Simulation summary

Calculations on the (100) facet of stishovite (silicon dioxide) in P4<sub>2</sub>/mnm, #136 (film thickness 6.3 Å) with PBEsol yield a conduction band minimum below the vacuum level of 4.05 eV. Experimentally, SiO2 (amorphous) has an electron affinity of 0.9 eV (298 K).

With PBEsol, we obtain for an isolated sheet of alpha-molybdenum(III) chloride in C2/m, #12 (2-layer slab) (remark: doubtful: the pseudopotential, basis or grid may have caused an error) a conduction band minimum below the vacuum level of 4.99 eV.

With PBE, we obtain for the (001) facet of KSbSe<sub>2</sub> in P2/c, #13 (film thickness 6.3 Å) a conduction band minimum below the vacuum level of 3.76 eV.

With PBEsol, we obtain for the (11-20) surface of Ga5PAs4 in R3m (4.0 Å film) a conduction band minimum below the vacuum level of 3.73 eV.

With PBEsol, we obtain for the (100) facet of CuRbTe in P4/nmm, #129 (film thickness 9.4 Å) a conduction band minimum below the vacuum level of 2.28 eV.

Calculations on the (11-20) surface of B2NP in R3m (7.3 Å film) with optB88-vdW yield a conduction band minimum below the vacuum level of 4.84 eV.

With HSE06, we obtain for the (11-20) facet of Ge<sub>5</sub>Si in P3m1, #156 (film thickness: 6.1 Å, termination: H) a conduction band minimum below the vacuum level of 3.13 eV.

Calculations on an isolated sheet of In<sub>2</sub>SSe<sub>2</sub> in Cm, #8 (2-layer slab) with PBE+D3(BJ) (remark: doubtful) yield a conduction band minimum below the vacuum level of 5.50 eV.

With LDA, we obtain for a (100) film of GeTe (about 12 Å thick, with Sn for the outermost Ge) a conduction band minimum below the vacuum level of 3.82 eV.

Calculations on the (001) surface of Si in C2/m (11.1 Å film, hydrogen-capped) with PBE yield a conduction band minimum below the vacuum level of 3.91 eV.

Calculations on a (110) film of BaTe (about 10 Å thick, with Sr for the outermost Ba) with PW91 yield a conduction band minimum below the vacuum level of 2.73 eV.

With LDA, we obtain for a sheet of Ga2TeSe in P63mc (1 layer) (remark: doubtful) a conduction band minimum below the vacuum level of 4.50 eV.

Calculations on the (110) facet of chalcopyrite copper gallium selenide (film thickness 4.0 Å) with PBE yield a conduction band minimum below the vacuum level of 3.76 eV. When CuGaSe2 (I-42d) is measured, the electron affinity is 4 eV.

Calculations on the (11-20) facet of Al<sub>4</sub>AsP<sub>2</sub>Sb in R3m, #160 (film thickness 10.1 Å) with PBE yield a conduction band minimum below the vacuum level of 4.52 eV.

Calculations on the (11-20) facet of Ag<sub>2</sub>BrCl in R-3m, #166 (film thickness 5.9 Å) with HSE06@PBE yield a conduction band minimum below the vacuum level of 4.40 eV.

Calculations on the (11-20) facet of AlInPSb in P3m1, #156 (film thickness 6.5 Å) with HSEsol yield a conduction band minimum below the vacuum level of 4.23 eV.

Calculations on an isolated sheet of ε-gallium(II) telluride (1 layer thick) with LDA yield a conduction band minimum below the vacuum level of 3.98 eV.

Calculations on the (100) facet of InN<sub>4</sub>Sc<sub>2</sub>Y in I4/mmm, #139 (film thickness 11.6 Å) with PBEsol yield a conduction band minimum below the vacuum level of 2.92 eV.

With LDA, we obtain for the (11-20) facet of GeSn in R-3m, #166 (film thickness: 4.3 Å, termination: H) a conduction band minimum below the vacuum level of 3.63 eV.

With PBEsol, we obtain for the (010) facet of alpha-lead difluoride in Pnma, #62 (film thickness 5.8 Å) a conduction band minimum below the vacuum level of 1.79 eV.

Calculations on the (11-20) surface of CuPt-ordered Ga2PAs in R3m (4.0 Å film) with r2SCAN yield a conduction band minimum below the vacuum level of 3.54 eV.

Calculations on an isolated sheet of Bi<sub>2</sub>SeTe<sub>2</sub> in R-3m, #166 (2-layer slab) with r2SCAN+D3(BJ) yield a conduction band minimum below the vacuum level of 4.51 eV.

With AM05, we obtain for the (10-10) facet of B8 magnesium telluride (film thickness 11.0 Å) a conduction band minimum below the vacuum level of 4.16 eV.

Calculations on an isolated sheet of InS<sub>2</sub>SbTe with LDA (remark: doubtful) yield a conduction band minimum below the vacuum level of 5.36 eV.